| formula | system | theory | remark | result |
|---|---|---|---|---|
| inward diffusion of B at the Ni-terminated δ-Ni2Si(100) surface | axes b < a < c, 1.9 B atoms/nm², from its most stable site on the surface to that up to 2.15 Å deep | r2SCAN+rVV10 on rescaled rev-vdW-DF2 geometries | not checked against measurements | overall barrier (without zero-point energy) 0.82 eV |
| chlorinated m-HfO$_2$(-111) with 9.2 Cl/nm² | ligand transfer Cl* + H(Me2amd) → Me2amd* + HCl (Me2amd = N,N'-dimethylacetamidinate), which hands Me2amd to a top Hf atom (originally bonded to 4 O and 3 Cl), 1.31 nm² cell | HSE06-D3(BJ)//r2SCAN+rVV10 | r2SCAN+rVV10 missed its lab check on barriers; a lower path may exist; a surface atom is also pulled from its site; includes a rearrangement after desorption; includes the strain of a crowded layer; the saddle may be that of another motion | overall barrier (largest rise from any state to a later one, desorption included) 2.54 eV |
| surface-fluorinated β-Ga$_2$O$_3$(010), 11.6 F nm⁻² | ligand transfer F* + TiCl4 → Cl* + TiFCl3, which hands Cl to a top Ga atom (originally bonded to 3 F and 2 O; already with 2 Cl in place of as many F), 1.37 nm² cell | ωB97M-V//r2SCAN+rVV10 | r2SCAN+rVV10 missed its lab check on barriers; a higher saddle may lie on the way; a more strongly bound state lies off this path; no saddle was found; the ligand ends on another atom; the surface is metastable, as it has a lower form | overall barrier (largest rise from any state to a later one, desorption included) 0.74 eV |
| α-cristobalite SiO2(101) with 4.9 single silanols per nm² | reaction O-Co(C5H5)* + N2H4 → O-Co(NHNH2)* + CpH (co-reactant's ligand exchange; following O-H* + CoCp2 → O-Co(C5H5)* + CpH; the grafted Co is bonded to one O and one OH of the surface), 1.63 nm² cell | RPBE//r2SCAN+rVV10 | r2SCAN+rVV10 missed its lab check on barriers; a lower path may exist; a spin crossing wasn't calculated; its electronic state is in doubt; other bonds change too; the reference surface isn't in its lowest form | overall barrier (largest rise from any state to a later one, desorption included) 1.49 eV |
| ScF$_3$(100) surface at its five-coordinated site | ligand transfer F* + Hacac → acac* + HF, which hands acac to a top Sc atom (originally bonded to 5 F), 1.62 nm² cell | ωB97M-V//r2SCAN+rVV10 | r2SCAN+rVV10 missed its lab check on barriers; a higher saddle may lie on the way; a lower path may exist; a more strongly bound state lies off this path | overall barrier (largest rise from any state to a later one, desorption included) 1.01 eV |
| bare Ta(110) | reaction F* + SiF3* → SiF4 (ligand's removal by a reducing agent's fragment; following SiF4 → SiF3* + F*; the grafted Si is bonded to three Ta of the surface), 1.23 nm² cell | r2SCAN+rVV10 | not checked against measurements; a higher saddle may lie on the way; other bonds change too | overall barrier (largest rise from any state to a later one, desorption included) 2.32 eV |
| β-Si$_3$N$_4$(0001) with 6.0 surface NH$_2$ and 6.0 surface NH species per square nanometre | reaction Hf-N-H* + Si2Cl6 → Hf-N-Si(SiCl3)Cl2* + HCl (next cycle's ligand exchange; following N-H* + HfCl4 → N-HfCl3* + HCl and then N-HfCl3* + NH3 → N-HfCl2(NH2)* + HCl and then N-HfCl2(NH2)* + NH3 → N-HfCl(NH2)2* + HCl and then N-HfCl(NH2)2* + NH3 → N-Hf(NH2)3* + HCl; the grafted Hf is bonded to one N and two NH2 of the surface; SiCl3 = trichlorosilyl), 1.50 nm² cell | rev-vdW-DF2//r2SCAN+rVV10 | r2SCAN+rVV10 missed its lab check on barriers; a higher saddle may lie on the way; a lower path may exist; the path ends above the lowest product, and the step's own rise may be far lower | overall barrier (largest rise from any state to a later one, desorption included) 1.08 eV |
| bulkward diffusion of O at tetragonal-phase MoSi$_2$(110) (Mo/Si termination) | the most weakly bound atom of an adsorbed layer of 5.6 O atoms/nm² (3 per cell), with the others left on the surface, from its most stable site on the surface to that up to 2.15 Å deep | r2SCAN+rVV10 on rescaled rev-vdW-DF2 geometries | not checked against measurements; the saddle leads to a state with another adatom moved | overall barrier (without zero-point energy) 2.12 eV |
| outward diffusion of C at the ferromagnetic Ni(111) surface | 2.1 C atoms/nm², from its most stable site up to 2.15 Å deep to that on the surface | r2SCAN+rVV10 on rescaled rev-vdW-DF2 geometries | the same calculation in rev-vdW-DF2 missed its lab check | overall barrier (without zero-point energy) 1.25 eV |
| Ru(0001) with 1.0 I per nm² on its terrace | etch step *RuI + *I → RuI2(g) (the Ru is an adatom, and takes I from the terrace), 1.01 nm² cell | RPBE//r2SCAN+rVV10 | not checked against measurements; its electronic state is in doubt; the initial surface has a lower form; the open-shell product is less sure | overall barrier (largest rise from any state to a later one, desorption included) 4.21 eV |
| H-terminated Ge(001)-(2×1) | reaction SiH3(g) + H* → SiH4(g) (abstraction by a radical) at a surface Sn atom next to Ge, 2.56 nm² cell | HSE06-D3(BJ)//r2SCAN+rVV10 | r2SCAN+rVV10 missed its lab check on barriers; no saddle was found | overall barrier (largest rise from any state to a later one, desorption included) 0.33 eV |
| Ge(111) capped by a monolayer of Cl, one on each topmost Ge | etch step (*Ge)GeCl3 + *Ge-Cl → *Ge-*Ge + GeCl4(g), where the two that stay were already bonded before the step (GeCl4 leaving, with a neighbour's Cl; once the site has reacted with 2 HCl), 1.25 nm² cell | HSE06-D3(BJ)//r2SCAN+rVV10 with a ωB97M-V cluster correction | r2SCAN+rVV10 missed its lab check on barriers; includes the strain of a crowded layer; its electronic state is in doubt | overall barrier (largest rise from any state to a later one, desorption included) 0.65 eV |
| (100) LiF surface | ligand transfer F* + SiCl2(CH3)2 → Cl* + SiFCl(CH3)2, which hands Cl to a top Li atom (originally bonded to 5 F), 1.18 nm² cell | rev-vdW-DF2//r2SCAN+rVV10 | r2SCAN+rVV10 missed its lab check on barriers; a lower path may exist; the product has a lower form | overall barrier (largest rise from any state to a later one, desorption included) 1.70 eV |
| outward migration of fluorine at Mo(111) | the most weakly bound atom of an adsorbed layer of 5.8 F atoms/nm² (3 per cell), with the others left on the surface, from its most stable site up to 2.15 Å deep to that on the surface | BEEF-vdW on rescaled rev-vdW-DF2 geometries | not checked against measurements; a lower route may have been missed | overall barrier (without zero-point energy) 0.21 eV |
| (100) HfF$_4$ surface | ligand transfer F* + Sn(CH3)4 → CH3* + SnF(CH3)3, which hands CH3 to a top Hf atom (originally bonded to 6 F), 1.52 nm² cell | rev-vdW-DF2//r2SCAN+rVV10 | r2SCAN+rVV10 missed its lab check on barriers; a more strongly bound state lies off this path | overall barrier (largest rise from any state to a later one, desorption included) 1.51 eV |
| outward migration of hydrogen at Pt(111) | the most weakly bound atom of an adsorbed layer of 10.6 H atoms/nm² (5 per cell), with the others left on the surface, from its most stable site up to 2.15 Å deep to that on the surface | RPBE on rescaled rev-vdW-DF2 geometries | not checked against measurements | overall barrier (without zero-point energy) 0.14 eV |
| hydroxylated anatase TiO$_2$(001) carrying 4.7 singly coordinated OH per nm² | etch step *Ti + *OH + HCl(g) → *Ti-Cl + H2O(g) (HCl turning OH into H2O), 1.28 nm² cell | ωB97M-V//r2SCAN+rVV10 | not checked against measurements; a better way to the gas may need less | overall barrier (largest rise from any state to a later one, desorption included) 1.63 eV |
| outward migration of fluorine at the Co/Si-terminated (110) surface of CoSi$_2$ | the most weakly bound atom of an adsorbed layer of 9.9 F atoms/nm² (8 per cell), with the others left on the surface, from its most stable site 2.15 to 4.3 Å deep to that up to 2.15 Å deep | RPBE on rescaled rev-vdW-DF2 geometries | not checked against measurements; the shallow and deep sites lie at nearly one depth; the layer reconstructs the surface, and other reconstructions may be lower; a host atom moved far off its site | overall barrier (without zero-point energy) 0.65 eV |
| outward migration of hydrogen at the Si/Ti-terminated (0001) surface of Ti$_5$Si$_3$ | 2.1 H atoms/nm², from its most stable site up to 2.15 Å deep to that on the surface | rev-vdW-DF2 | not checked against measurements | overall barrier (without zero-point energy) 0.03 eV; zero-point correction to the barrier 0 eV; rate prefactor (300 °C) 7.8e+12 s⁻¹ |
| α-AlF3(01-12) at its fivefold site | ligand transfer F* + AlCl(CH3)2 → CH3* + AlFCl(CH3), which hands CH3 to a top Al atom (originally bonded to 5 F), 1.92 nm² cell | ωB97M-V//r2SCAN+rVV10 | r2SCAN+rVV10 missed its lab check on barriers; a higher saddle may lie on the way; a lower path may exist; a more strongly bound state lies off this path; the saddle may be that of another motion | overall barrier (largest rise from any state to a later one, desorption included) 2.98 eV |
| migration of the O atom deeper into PtSi at its Si-terminated (011) surface | axes b < a < c, 1.3 O atoms/nm², from its most stable site up to 2.37 Å deep to that 2.37 to 4.73 Å deep | r2SCAN+rVV10 on rescaled rev-vdW-DF2 geometries | not checked against measurements; metastable, as a structure with a displaced host atom lies lower | overall barrier (without zero-point energy) 1.42 eV |
| MgF2(110) | ligand transfer F* + BCl3 → Cl* + BFCl2, which hands Cl to a top Mg atom (originally bonded to 5 F; already with 1 Cl in place of as many F), 1.58 nm² cell | ωB97M-V//r2SCAN+rVV10 | r2SCAN+rVV10 missed its lab check on barriers; a lower path may exist; the product has a lower form | overall barrier (largest rise from any state to a later one, desorption included) 1.48 eV |
| hydroxylated hexagonal La$_2$O$_3$(0001) at a coverage of 10.0 OH per nm² | reaction OH* + AcOH → OAc* + H2O (surface group's replacement), 1.20 nm² cell | ωB97M-V//r2SCAN+rVV10 | not checked against measurements; no saddle was found; the product isn't quite the equation's | overall barrier (largest rise from any state to a later one, desorption included) 0.30 eV |
| outward migration of hydrogen at W(100) | 1.2 H atoms/nm², from its most stable site up to 2.15 Å deep to that on the surface | r2SCAN+rVV10 on rescaled rev-vdW-DF2 geometries | the same calculation in rev-vdW-DF2 missed its lab check | overall barrier (without zero-point energy) 0.00 eV |
| hydroxylated α-Al2O3(0001), with 15.3 bridging OH per nm² | reaction O-H* + Cu(hfac)2 → O-Cu(hfac)* + Hhfac (first ligand exchange), 1.37 nm² cell | RPBE//r2SCAN+rVV10 | r2SCAN+rVV10 missed its lab check on barriers | overall barrier (largest rise from any state to a later one, desorption included) 1.94 eV |
| hydroxylated wurtzite ZnO(10-10), with 3.0 terminal OH, 3.0 bridging OH and 3.0 H2O per nm² | reaction O-H* + Hf(NMe2)4 → O-Hf(NMe2)3* + HNMe2 (first ligand exchange), 1.34 nm² cell | RPBE//r2SCAN+rVV10 | r2SCAN+rVV10 missed its lab check on barriers; a barrierless path may exist; includes a rearrangement after desorption | overall barrier (largest rise from any state to a later one, desorption included) 0.96 eV |
| LaF3(0001) | ligand transfer F* + Al(CH3)3 → CH3* + AlF(CH3)2, which hands CH3 to a top La atom (originally bonded to 9 F; already with 1 CH3 in place of as many F), 1.33 nm² cell | ωB97M-V//r2SCAN+rVV10 | r2SCAN+rVV10 missed its lab check on barriers; a higher saddle may lie on the way; a lower path may exist; the ligand ends on another atom | overall barrier (largest rise from any state to a later one, desorption included) 2.33 eV |
| outward diffusion of O at the Al/Ru-terminated RuAl(110) surface | the most weakly bound atom of an adsorbed layer of 5.3 O atoms/nm² (4 per cell), with the others left on the surface, from its most stable site up to 2.15 Å deep to that on the surface | BEEF-vdW on rescaled rev-vdW-DF2 geometries | not checked against measurements | overall barrier (without zero-point energy) 0.03 eV |
| (110) CuCl surface | ligand transfer Cl* + Al(CH3)3 → CH3* + AlCl(CH3)2, which hands CH3 to a top Cu atom (originally bonded to 3 Cl), 1.60 nm² cell | HSE06-D3(BJ)//r2SCAN+rVV10 | r2SCAN+rVV10 missed its lab check on barriers; a more strongly bound state lies off this path; no saddle was found; the product has a lower form; the whole slab distorted, so it may not be the real surface | overall barrier (largest rise from any state to a later one, desorption included) 1.93 eV |
| hydroxylated rutile SnO$_2$(110) at terminal and bridging OH coverages of 4.7 and 4.7 per nm² | reaction O-H* + Sn(NEtMe)4 → O-Sn(NEtMe)3* + HNEtMe (first ligand exchange), 1.29 nm² cell | r2SCAN+rVV10 | this method missed its lab check on barriers; a barrierless path may exist; a lower path may exist; other bonds change too; sensitive to the slab's thickness | overall barrier (largest rise from any state to a later one, desorption included) 1.01 eV |
| outward migration of hydrogen at Pd(111) | the most weakly bound atom of an adsorbed layer of 15.1 H atoms/nm² (9 per cell), with the others left on the surface, from its most stable site 2.15 to 4.3 Å deep to that up to 2.15 Å deep | BEEF-vdW on rescaled rev-vdW-DF2 geometries | not checked against measurements | overall barrier (without zero-point energy) 0.11 eV |
| ZnF2(110) with one added ZnF2 unit | ligand transfer F* + Al(CH3)3 → CH3* + AlF(CH3)2, which hands CH3 to the added Zn atom (originally bonded to 5 F), 1.65 nm² cell | rev-vdW-DF2//r2SCAN+rVV10 | r2SCAN+rVV10 missed its lab check on barriers; a surface atom is also pulled from its site; no saddle was found; the barrier from the intact adsorbed state is unknown | overall barrier (largest rise from any state to a later one, desorption included) 1.73 eV |